DFT results

HfSe$_2$S (No. 11), carriers: both
functional: DFT-HSE06
HSE06 electron effective mass along the lightest direction: 0.10 m0
HSE06 electron effective mass along the heaviest direction: 4.46 m0
electron density-of-states effective mass (HSE06): 1.08 m0
assured conduction-band density of states effective mass at the HSE06 level: 1.08 m0
electron complexity factor (HSE06): 7.8
assured electron complexity factor (HSE06): 7.8

Cu2ZnGaSi2P3S3 (P31), carriers: electrons
functional: DFT-HSE06
HSE06 electron effective mass along the lightest direction: 0.24 m0
HSE06 electron effective mass along the heaviest direction: 1.97 m0
assured conduction-band density of states effective mass at the HSE06 level: 1.95 m0
electron complexity factor (HSE06): 13.6
assured electron complexity factor (HSE06): 13.6
smallest HSE06 direct gap between the first and second conduction bands near the band edge: 0.01 eV

ZrTeSe2 (Pmn21), carriers: both
functional: DFT-HSE06
HSE06 electron effective mass along the lightest direction: 0.10 m0
HSE06 electron effective mass along the heaviest direction: 2.80 m0
electron density-of-states effective mass (HSE06): 1.19 m0
assured conduction-band density of states effective mass at the HSE06 level: 1.19 m0
electron complexity factor (HSE06): 8.9
assured electron complexity factor (HSE06): 8.9

NaBiSe$_2$ (No. 15), carriers: electrons
functional: DFT-HSE06
HSE06 electron effective mass along the lightest direction: 0.09 m0
HSE06 electron effective mass along the heaviest direction: 5.03 m0
assured conduction-band density of states effective mass at the HSE06 level: 0.48 m0
electron complexity factor (HSE06): 5
assured electron complexity factor (HSE06): 5
smallest HSE06 direct gap between the first and second conduction bands near the band edge: 0.43 eV

TiSn$_5$O$_{12}$ (No. 7), carriers: electrons
functional: DFT-HSE06
HSE06 electron effective mass along the lightest direction: 0.23 m0
HSE06 electron effective mass along the heaviest direction: 30.77 m0
assured conduction-band density of states effective mass at the HSE06 level: 0.48 m0
electron complexity factor (HSE06): 1.4
assured electron complexity factor (HSE06): 1.4
smallest HSE06 direct gap between the first and second conduction bands near the band edge: 0.44 eV

mercury(II) selenide (No. 62), carriers: electrons
functional: DFT-HSE06
HSE06 electron effective mass along the lightest direction: 0.17 m0
HSE06 electron effective mass along the heaviest direction: 0.98 m0
assured conduction-band density of states effective mass at the HSE06 level: 0.96 m0
electron complexity factor (HSE06): 6.1
assured electron complexity factor (HSE06): 6.1
smallest HSE06 direct gap between the first and second conduction bands near the band edge: 0.00 eV

Ga$_2$Al$_7$As$_9$ (No. 185), carriers: electrons
functional: DFT-HSE06
HSE06 electron effective mass along the lightest direction: 0.29 m0
HSE06 electron effective mass along the heaviest direction: 0.52 m0
assured conduction-band density of states effective mass at the HSE06 level: 0.20 m0
electron complexity factor (HSE06): 6.3
assured electron complexity factor (HSE06): 1.2
smallest HSE06 direct gap between the first and second conduction bands near the band edge: 0.00 eV

LuCuCdZnTe$_4$ (No. 160), carriers: electrons
functional: DFT-HSE06
HSE06 electron effective mass along the lightest direction: 0.33 m0
HSE06 electron effective mass along the heaviest direction: 5.14 m0
assured conduction-band density of states effective mass at the HSE06 level: 1.83 m0
electron complexity factor (HSE06): 7.3
assured electron complexity factor (HSE06): 7.3
smallest HSE06 direct gap between the first and second conduction bands near the band edge: 1.18 eV

Ge$_2$SeS (No. 11), carriers: electrons
functional: DFT-HSE06
HSE06 electron effective mass along the lightest direction: 0.32 m0
HSE06 electron effective mass along the heaviest direction: 0.89 m0
assured conduction-band density of states effective mass at the HSE06 level: 0.79 m0
electron complexity factor (HSE06): 4.5
assured electron complexity factor (HSE06): 3.3
smallest HSE06 direct gap between the first and second conduction bands near the band edge: 0.00 eV

CaGa2N2 (P63/mmc), carriers: electrons
functional: DFT-HSE06
HSE06 electron effective mass along the lightest direction: 0.17 m0
HSE06 electron effective mass along the heaviest direction: 0.25 m0
assured conduction-band density of states effective mass at the HSE06 level: 0.21 m0
electron complexity factor (HSE06): 1
assured electron complexity factor (HSE06): 1
smallest HSE06 direct gap between the first and second conduction bands near the band edge: 1.13 eV

Ga$_5$AsN$_6$ (No. 36), carriers: electrons
functional: DFT-HSE06
HSE06 electron effective mass along the lightest direction: 0.26 m0
assured conduction-band density of states effective mass at the HSE06 level: 1.85 m0
electron complexity factor (HSE06): 4.8
assured electron complexity factor (HSE06): 4.8
smallest HSE06 direct gap between the first and second conduction bands near the band edge: 0.46 eV
HSE06 minimum same-k energy spacing from the lowest conduction band to the next near the conduction band minimum (up to 5 eV): 0.46 eV

ZnSi$_7$P$_2$ (No. 115), carriers: electrons
functional: DFT-HSE06
HSE06 electron effective mass along the lightest direction: 0.40 m0
assured conduction-band density of states effective mass at the HSE06 level: 0.73 m0
electron complexity factor (HSE06): 3.2
assured electron complexity factor (HSE06): 1.9
smallest HSE06 direct gap between the first and second conduction bands near the band edge: 0.01 eV
HSE06 minimum same-k energy spacing from the lowest conduction band to the next near the conduction band minimum (up to 5 eV): 0.01 eV

MgCdGeO$_4$ (No. 62), carriers: electrons
functional: DFT-HSE06
HSE06 electron effective mass along the lightest direction: 0.33 m0
HSE06 electron effective mass along the heaviest direction: 0.34 m0
electron density-of-states effective mass (HSE06): 0.33 m0
assured conduction-band density of states effective mass at the HSE06 level: 0.33 m0
electron complexity factor (HSE06): 1
assured electron complexity factor (HSE06): 1

As2Se3 (Pnma), carriers: electrons
functional: DFT-HSE06
HSE06 electron effective mass along the lightest direction: 0.12 m0
HSE06 electron effective mass along the heaviest direction: 5.39 m0
assured conduction-band density of states effective mass at the HSE06 level: 1.41 m0
electron complexity factor (HSE06): 10.2
assured electron complexity factor (HSE06): 10.2
smallest HSE06 direct gap between the first and second conduction bands near the band edge: 0.00 eV